β-Si3N4(0001) termination carrying 6.0 NH2 + 6.0 NH per nm², O atom (in C8H8O2Ru; bonded to C; one of 2 alike) of the adsorbed product of the step Ru(chd)(CO)3 → Ru(chd)(CO)2* + CO (chd = 1,3-cyclohexadiene), 0.67 nm⁻² coverage by r2SCAN+rVV10 (remark: the product may have lower forms) => r(O-C) 1.16 Å, vertical position with respect to the top non-H surface atom prior to adsorption 2.5 Å
α-cristobalite SiO2(101) with 4.9 single silanols per nm², O atom (in C2H7HfO2S; bonded to C and Hf; one of 2 alike) of the adsorbed product of the step O-Hf(OMe)3* + H2S → O-Hf(OMe)2(SH)* + MeOH (earlier: Hf(OMe)4 monomer binds at O-H and loses OMe as MeOH), coverage 0.61 per nm² by r2SCAN+rVV10 (remark: the product may have lower forms) => r(O-C) 1.40 Å, r(O-Hf) 1.88 Å, vertical position with respect to the top non-H surface atom prior to adsorption 2.5 Å
bare α-Al2O3 (0001) substrate, O atom (in C2F3O2; bonded to C; accepting an H bond from O) of reacted CF3COOH (split into C2F3O2 (on Al) and H (on O)), 0.73 nm⁻² coverage by r2SCAN+rVV10 (remark: other products may be lower) => r(O-C) 1.22 Å, H···acceptor distance of the hydrogen bond accepted from O 1.66 Å, vertical position with respect to the top non-H surface atom prior to adsorption 2.3 Å
Si(100)-(2×1) with one OH and one H coadsorbed on each dimer in a non-alternating arrangement along the row, O atom (in C3H7O; bonded to C, and to Si of the surface) of reacted acetone (turned into C3H7O (with H from the slab, on Si)), 0.85 nm⁻² coverage by r2SCAN+rVV10 (remark: other products may be lower) => r(O-C) 1.44 Å, O–Si bond length to the surface 1.65 Å, vertical position with respect to the top non-H surface atom prior to adsorption 0.1 Å
clean C54 TiSi2(001) surface, O atom (bonded to C, and to Ti of the surface) of intact adsorbed acetylacetone (enol), 0.64 nm⁻² coverage by r2SCAN+rVV10 (remark: the thin slab distorts; the surface is metastable, as it has a lower form) => r(O-C) 1.32 Å, O–Ti bond length to the surface 1.87 Å, vertical position with respect to the top non-H surface atom prior to adsorption 2.0 Å
bare TiN(100), O atom (in C5H2F5O2; bonded to C, and to Ti of the surface; accepting an H bond from O) of reacted hexafluoroacetylacetone (enol) (split into C5H2F5O2 (on Ti) and F (on Ti)), coverage 0.86 per nm² by r2SCAN+rVV10 (remark: other products may be lower) => r(O-C) 1.33 Å, O–Ti bond length to the surface 2.06 Å, H···acceptor distance of the hydrogen bond accepted from O 1.64 Å, vertical position with respect to the top non-H surface atom prior to adsorption 2.1 Å
clean (110) surface of molybdenum, O atom (in C5O5W; bonded to C, and to 3 Mo of the surface) of the adsorbed product of the step W(CO)6 → W(CO)5* + CO*, 0.89 nm⁻² coverage by r2SCAN+rVV10 (remark: the product may have lower forms) => r(O-C) 1.35 Å, shortest O–Mo bond length to the surface 2.25 Å, longest adsorbate–surface O–Mo bond 2.36 Å, vertical position with respect to the top non-H surface atom prior to adsorption 1.6 Å
clean (010)-oriented NiSi surface (Pnma convention, b shorter than a and c), O atom (bonded to C; one of 4 alike) of intact adsorbed W(CO)6, 0.89 nm⁻² coverage by r2SCAN+rVV10 (remark: the thin slab distorts; the surface is metastable, as it has a lower form; a bond of the surface opens) => r(O-C) 1.15 Å, vertical position with respect to the top non-H surface atom prior to adsorption 3.8 Å
clean (111) surface of copper, O atom (bonded to C, and to Cu of the surface) of intact adsorbed EtCOOH, 1.14 nm⁻² coverage by r2SCAN+rVV10 => r(O-C) 1.23 Å, O–Cu bond length to the surface 2.06 Å, vertical position with respect to the top non-H surface atom prior to adsorption 2.1 Å
Ru(0001), with a quarter layer of O in hcp hollows (2×2), O atom (bonded to C and Si; one of 2 alike) of intact adsorbed Si(OEt)4, coverage 0.99 per nm² by r2SCAN+rVV10 => r(O-C) 1.43 Å, r(O-Si) 1.61 Å, vertical position with respect to the top non-H surface atom prior to adsorption 2.8 Å
hydroxylated monoclinic HfO2(-111) surface (2.3 terminal OH/nm², 2.3 bridging OH/nm²), O atom (bonded to C) of intact adsorbed tricarbonyl(2,3-dimethylbutadiene)ruthenium, 0.76 nm⁻² coverage by r2SCAN+rVV10 => r(O-C) 1.14 Å, vertical position with respect to the top non-H surface atom prior to adsorption 4.5 Å
4H-silicon carbide, O_i-F_i pair, 4H structure, net charge -1, Cs-symmetric geometry by r²SCAN => O-C bond distance at the defect site 1.433 Å, d_min(F–Si) at the defect 1.852 Å, net integrated spin magnetization 0 Bohr magnetons
fluorinated wurtzite ZnO(10-10), with 11.9 F per nm², O atom (in CHO2; bonded to C, and to Zn of the surface) of reacted HCOOH (split into CHO2 (on Zn) and H (on O)), coverage 0.75 per nm² by r2SCAN+rVV10 (remark: the surface is metastable, as it has a lower form; other products may be lower) => r(O-C) 1.23 Å, O–Zn bond length to the surface 2.00 Å, vertical position with respect to the top non-H surface atom prior to adsorption 0.3 Å
a-InGaZnO4 functionalized with OH at 6.9 groups/nm², O atom (bonded to C, and to Ga of the surface) of intact adsorbed acetic acid, 0.86 nm⁻² coverage by r2SCAN+rVV10 (remark: one small patch, and a learned potential made the glass; the surface is metastable, as it has a lower form) => r(O-C) 1.25 Å, O–Ga bond length to the surface 2.17 Å, vertical position with respect to the top non-H surface atom prior to adsorption -0.2 Å
Ir(111)-(2×2) with 0.25 ML of O in fcc sites, O atom (bonded to C and Mo) of intact adsorbed Mo(CO)6, 0.98 nm⁻² coverage by r2SCAN+rVV10 (remark: partly dissociated, with a bond stretched by over 18%; at best metastable, as a reacted form is lower; a bond of the surface opens) => r(O-C) 1.18 Å, r(O-Mo) 2.37 Å, vertical position with respect to the top non-H surface atom prior to adsorption 1.9 Å
clean (111) surface of rhodium, O atom (in C4H10AlO; bonded to C and Al, and to Rh of the surface) of reacted AlMe2(OiPr) (split into C4H10AlO (on Rh) and CH3 (on Rh)), 1.01 nm⁻² coverage by r2SCAN+rVV10 (remark: other products may be lower) => r(O-C) 1.43 Å, r(O-Al) 1.78 Å, O–Rh bond length to the surface 2.15 Å, vertical position with respect to the top non-H surface atom prior to adsorption 2.2 Å
clean RuAl(110), O atom (bonded to C, and to Ru of the surface; one of 2 alike) of intact adsorbed CoCp(CO)2, 1.00 nm⁻² coverage by r2SCAN+rVV10 => r(O-C) 1.24 Å, O–Ru bond length to the surface 2.25 Å, vertical position with respect to the top non-H surface atom prior to adsorption 2.2 Å